Calculated properties

Formula	Space group	Functional	Remark	Result
cubic Rb2CaZnF6	Fm-3m	AK13	-	average electronic part of the relative permittivity 2.059; long-wavelength refractive index n∞ averaged over polarisation directions 1.435; double refraction (ne − no) 0.000
hexagonal VSe	P6_3/mmc	MN12-SX	not the ground state	largest on-site spin moment 2.642 Bohr magnetons